the (1 1 4) Mo1 Pt1 Ta6 surface (space group I4/mmm) (terminated by Mo1 Pt1 Ta6 over Mo1 Pt1 Ta6) was studied in r2SCAN, where its work function φ equals 4.67 eV.